Calculated properties

Crystal & Space group & Method & Lowest zone-centre optic mode frequency (negative when imaginary) [cm-1] \\
\hline
tetragonal Au$_{2}$AgIn & I4/mmm & HSE06 hybrid DFT & 70.11 \\
tetragonal Y$_{3}$NiAg$_{2}$ & P4/mmm & MACE-MPA-0 (machine-learned potential) & 53.06 \\